Calculated properties

Crystal	Space group	Case	Method	Remark	Result
β-Si3N4 (0001) facet functionalized with OH at 6.0/nm² and NH at 6.0/nm²	-	C atom (in C12H33HfN4; bonded to 3 H and N; C-N 1.45 Å; one of 3 alike) of reacted Hf(NEtMe)4 (turned into C12H33HfN4 (with H from the slab, on O)), adsorption density 0.67 nm⁻²	r2SCAN on r2SCAN+rVV10 geometries	the surface is metastable, as it has a lower form; other products may be lower	Bader charge on C in the ground state 0.34 e; Bader charge on C in the core-hole state, including the charge of the hole -0.76 e; Bader electrons gained by the adsorbate upon core-hole creation (overestimates the charge transfer) 0.10; max–min spread in initial-state C 1s chemical shifts among like atoms 0.51 eV
hydroxylated monoclinic HfO2(-111), with 2.3 terminal OH and 2.3 bridging OH per nm²	-	C atom (in C11H19O2; bonded to O and 2 C; one of 2 alike) of reacted 2,2,6,6-tetramethyl-3,5-heptanedione (enol) (split into C11H19O2 (on Hf) and H (on O)), coverage 0.57 per nm²	r2SCAN on r2SCAN+rVV10 geometries	other products may be lower	Bader charge on C in the ground state 0.74 e; Bader charge on C in the core-hole state, including the charge of the hole -0.37 e; Bader electrons gained by the adsorbate upon core-hole creation (overestimates the charge transfer) 0.17; max–min spread in initial-state C 1s chemical shifts among like atoms 0.14 eV
clean Cu2O(111)	-	C atom (bonded to 2 H, C and S) of intact adsorbed EtSH, adsorption density 0.81 nm⁻²	r2SCAN on r2SCAN+rVV10 geometries	another termination may be more stable; the surface is metastable, as it has a lower form; less sure, as electrons probably drifted into a level that the hole pulls down	Bader charge on C in the core-hole state, including the charge of the hole -1.09 e; Bader electrons gained by the adsorbate upon core-hole creation (overestimates the charge transfer) 0.34
bare TiN(100)	-	C atom (in C4H12HfN2; bonded to 3 H and N; C-N 1.44 Å) of the adsorbed product of the step Hf(NMe2)3* → Hf(NMe2)2* + NMe2* (earlier: Hf(NMe2)4 dissociates at its bond to NMe2), coverage 0.86 per nm²	r2SCAN on r2SCAN+rVV10 geometries	the program warned about the relaxation's electronic state; the product may have lower forms; the hole is probably overscreened in this small cell	Bader charge on C in the core-hole state, including the charge of the hole -0.75 e; Bader electrons gained by the adsorbate upon core-hole creation (overestimates the charge transfer) 0.70
α-cristobalite SiO2(101) surface with 4.9 single silanol groups per nm²	-	C atom (in C10H28GeO2SbSi2; bonded to 2 H, O and C; one of 2 alike) of the adsorbed product of the step O-Ge(OEt)3* + Sb(SiMe3)3 → O-Ge(OEt)2(Sb(SiMe3)2)* + SiMe3(OEt) (earlier: Ge(OEt)4 binds at O-H and loses OEt as EtOH), adsorption density 0.61 nm⁻²	r2SCAN on r2SCAN+rVV10 geometries	the product may have lower forms	Bader charge on C in the ground state 0.49 e; max–min spread in initial-state C 1s chemical shifts among like atoms 0.12 eV
4H-silicon carbide	-	boron–beryllium complex (B_{Si}–Be_{Si}), 4H polytype, charge -1, on the Si site with 4 C at 1.89 to 1.90 Å, atom: C with 1 B at 1.61 Å and 2 Si at 1.90 Å, 1.6 Å from the defect	r2SCAN	-	ground-state Bader charge of C -1.96 e
hydroxylated (0001) surface of wurtzite ZnO with 5.6 bridging OH groups per nm²	-	C atom (bonded to H, N and C; one of 2 alike) of intact adsorbed pyridine, adsorption density 0.92 nm⁻²	r2SCAN on r2SCAN+rVV10 geometries	the slab has an unscreened polarization field; a bond of the surface opens	Bader charge on C in the ground state 0.49 e; max–min spread in initial-state C 1s chemical shifts among like atoms 0.17 eV
Mo(110) with one threefold-site O atom per two top-layer Mo atoms (2×1 periodicity)	-	C atom (in C3H8N; bonded to 3 H and C) of reacted Hf(NEtMe)4 (split into C9H24HfN3 (on Mo and O) and C3H8N (on Mo)), adsorption density 0.55 nm⁻²	r2SCAN on r2SCAN+rVV10 geometries	other products may be lower	Bader charge on C in the ground state 0.02 e; Bader charge on C in the core-hole state, including the charge of the hole -1.11 e; Bader electrons gained by the adsorbate upon core-hole creation (overestimates the charge transfer) 0.42
bare W(110)	-	C atom (bonded to H, O and C, and to 2 W of the surface) of intact adsorbed butanal, coverage 0.88 per nm²	r2SCAN on r2SCAN+rVV10 geometries	-	Bader charge on C in the ground state -0.02 e; Bader charge on C in the core-hole state, including the charge of the hole -0.75 e; Bader electrons gained by the adsorbate upon core-hole creation (overestimates the charge transfer) 0.71
clean GaN(10-10)	-	C atom (bonded to 3 H and N; one of 2 alike) of intact adsorbed SiMe3(NMe2), adsorption density 1.01 nm⁻²	r2SCAN on r2SCAN+rVV10 geometries	at best metastable, as a reacted form is lower	Bader charge on C in the ground state 0.25 e; Bader charge on C in the core-hole state, including the charge of the hole -0.82 e; Bader electrons gained by the adsorbate upon core-hole creation (overestimates the charge transfer) 0.16; max–min spread in initial-state C 1s chemical shifts among like atoms 0.10 eV
clean Cu(111)	-	C atom (bonded to 3 H and N; one of 2 alike) of intact adsorbed (3-dimethylaminopropyl)dimethylindium, adsorption density 1.14 nm⁻²	r2SCAN on r2SCAN+rVV10 geometries	partly dissociated, with a bond stretched by over 18%; at best metastable, as a reacted form is lower	Bader charge on C in the ground state 0.31 e; Bader charge on C in the core-hole state, including the charge of the hole -0.82 e; Bader electrons gained by the adsorbate upon core-hole creation (overestimates the charge transfer) 0.47; max–min spread in initial-state C 1s chemical shifts among like atoms 0.10 eV
bare Co(0001)	-	C atom (in C3H9Si; bonded to 3 H and Si; one of 3 alike) of the adsorbed product of the step SiHMe3 → SiMe3* + H*, coverage 1.19 per nm²	r2SCAN on r2SCAN+rVV10 geometries	the product may have lower forms	Bader charge on C in the ground state -0.71 e; Bader charge on C in the core-hole state, including the charge of the hole -1.38 e; Bader electrons gained by the adsorbate upon core-hole creation (overestimates the charge transfer) 0.50
clean rutile TiO2(110)	-	C atom (in C5HF6O2; bonded to H and 2 C) of reacted hexafluoroacetylacetone (enol) (split into C5HF6O2 (on Ti) and H (on O)), adsorption density 0.87 nm⁻²	r2SCAN on r2SCAN+rVV10 geometries	other products may be lower	Bader charge on C in the ground state 0.13 e; Bader charge on C in the core-hole state, including the charge of the hole -1.24 e; Bader electrons gained by the adsorbate upon core-hole creation (overestimates the charge transfer) 0.21
hydroxylated α-Al2O3(0001) termination with 15.3 μ-OH/nm²	-	C atom (bonded to H, 2 C and Mg; one of 2 alike) of intact adsorbed Mg(EtCp)2, adsorption density 0.73 nm⁻²	r2SCAN on r2SCAN+rVV10 geometries	partly dissociated, with a bond stretched by over 18%	Bader charge on C in the ground state -0.34 e; Bader charge on C in the core-hole state, including the charge of the hole -1.35 e; Bader electrons gained by the adsorbate upon core-hole creation (overestimates the charge transfer) 0.11
clean Pd(111)	-	C atom (bonded to 3 H and C; one of 2 alike) of intact adsorbed iPrOH, adsorption density 0.95 nm⁻²	r2SCAN on r2SCAN+rVV10 geometries	-	Bader charge on C in the ground state 0.00 e; Bader charge on C in the core-hole state, including the charge of the hole -1.11 e; Bader electrons gained by the adsorbate upon core-hole creation (overestimates the charge transfer) 0.31; max–min spread in initial-state C 1s chemical shifts among like atoms 0.10 eV
clean AlN(10-10)	-	C atom (in C2H6N; bonded to 3 H and N; C-N 1.42 Å) of reacted HfCp(NMe2)3 (split into C9H17HfN2 (on Al and N) and C2H6N (on Al)), adsorption density 0.59 nm⁻²	r2SCAN on r2SCAN+rVV10 geometries	other products may be lower	Bader charge on C in the ground state 0.37 e; Bader charge on C in the core-hole state, including the charge of the hole -0.77 e; Bader electrons gained by the adsorbate upon core-hole creation (overestimates the charge transfer) 0.20
Si(100)-2×1 surface saturated with H–Si–Si–OH dimers, all oriented the same way within a row	-	C atom (in C3HCoNO4; bonded to O and Co; one of 3 alike) of reacted Co(CO)3(NO) (turned into C3HCoNO4 (with H from the slab, on Si)), adsorption density 0.85 nm⁻²	r2SCAN on r2SCAN+rVV10 geometries	the surface is metastable, as it has a lower form; other products may be lower; less sure, as electrons probably drifted into a level that the hole pulls down	Bader charge on C in the core-hole state, including the charge of the hole 0.48 e; Bader electrons gained by the adsorbate upon core-hole creation (overestimates the charge transfer) 0.40
bare Si0.5Ge0.5(100), with buckled dimers (p(2×2))	-	C atom (bonded to H, 2 C and Ru; one of 8 alike) of intact adsorbed RuCp2, coverage 0.82 per nm²	r2SCAN on r2SCAN+rVV10 geometries	one random arrangement of the alloy; partly dissociated, with a bond stretched by over 18%; less sure, as electrons probably drifted into a level that the hole pulls down	Bader charge on C in the core-hole state, including the charge of the hole -1.23 e; Bader electrons gained by the adsorbate upon core-hole creation (overestimates the charge transfer) 0.41
OH-terminated amorphous InGaZnO4 (6.9 OH nm⁻²)	-	C atom (in a molecule with no bond to the surface; bonded to 3 H and C; one of 4 alike) of intact adsorbed SiH3(NiPr2), adsorption density 0.86 nm⁻²	r2SCAN on r2SCAN+rVV10 geometries	one small patch, and a learned potential made the glass; the surface is metastable, as it has a lower form	Bader charge on C in the ground state 0.01 e; Bader charge on C in the core-hole state, including the charge of the hole -1.12 e; Bader electrons gained by the adsorbate upon core-hole creation (overestimates the charge transfer) 0.08; max–min spread in initial-state C 1s chemical shifts among like atoms 0.23 eV
beta-Ga2O3	C2/m	C on O's site next to Hf on Ga's site, charge -1, on the Ga site with 6 O at 1.94 to 2.08 Å and the O site with 4 Ga at 1.87 to 2.08 Å, atom: C with 3 Ga at 1.86 to 1.97 Å and 1 Hf at 2.10 Å, part of the defect	r2SCAN	-	ground-state Bader charge of C -1.66 e
hydroxylated (0001) surface of hexagonal La2O3 with 10.0 OH groups per nm²	-	C atom (in CH4AlO; bonded to 3 H and Al) of the adsorbed product of the step O-AlMe2* + H2O → O-AlMe(OH)* + CH4 (earlier: AlMe3 monomer binds at O-H and loses Me as CH4), adsorption density 0.83 nm⁻²	r2SCAN on r2SCAN+rVV10 geometries	one of several forms of this termination; the surface is metastable, as it has a lower form; the product may have lower forms	Bader charge on C in the ground state -0.69 e
hydroxylated monoclinic ZrO2(-111), with 4.5 bridging OH per nm²	-	C atom (in C7H11NZr; bonded to H, 2 C and Zr; one of 5 alike) of the adsorbed product of the step O-H* + O-Zr(C5H5)(NMe2)2* → (O)2Zr(C5H5)(NMe2)* + HNMe2 (earlier: ZrCp(NMe2)3 binds at O-H and loses NMe2 as HNMe2), coverage 0.75 per nm²	r2SCAN on r2SCAN+rVV10 geometries	the product may have lower forms	Bader charge on C in the ground state -0.15 e; Bader charge on C in the core-hole state, including the charge of the hole -1.28 e; Bader electrons gained by the adsorbate upon core-hole creation (overestimates the charge transfer) 0.20; max–min spread in initial-state C 1s chemical shifts among like atoms 0.20 eV
clean Ir(111)	-	C atom (bonded to 2 H, N and C; one of 4 alike) of intact adsorbed Hf(NEtMe)4, adsorption density 0.63 nm⁻²	r2SCAN on r2SCAN+rVV10 geometries	-	Bader charge on C in the ground state 0.39 e; max–min spread in initial-state C 1s chemical shifts among like atoms 0.44 eV
bare rutile SnO2(110)	-	C atom (in C5H7O2; bonded to O and 2 C; one of 2 alike) of reacted acetylacetone (enol) (split into C5H7O2 (on Sn) and H (on O)), coverage 0.78 per nm²	r2SCAN on r2SCAN+rVV10 geometries	other products may be lower	Bader charge on C in the ground state 0.65 e; max–min spread in initial-state C 1s chemical shifts among like atoms 0.06 eV
zinc-blende ZnS(110) with one H2S per outermost Zn, two thirds intact and one third as SH + H	-	C atom (in C6H7N; bonded to H and 2 C; one of 5 alike) of reacted aniline (bonded to the surface, from which H2S came loose), adsorption density 0.82 nm⁻²	r2SCAN on r2SCAN+rVV10 geometries	the surface is metastable, as it has a lower form; other products may be lower	Bader charge on C in the ground state -0.14 e; Bader charge on C in the core-hole state, including the charge of the hole -1.26 e; Bader electrons gained by the adsorbate upon core-hole creation (overestimates the charge transfer) 0.13; max–min spread in initial-state C 1s chemical shifts among like atoms 0.15 eV
tantalum diboride	#191	C at a vacancy trap on the Ta sublattice, C coordination: 3 B, host B off-site	r2SCAN	the real crystal is probably full of vacancies, unlike this ideal one	q_Bader(C) -2.40 e; C Bader volume 11.3 Å3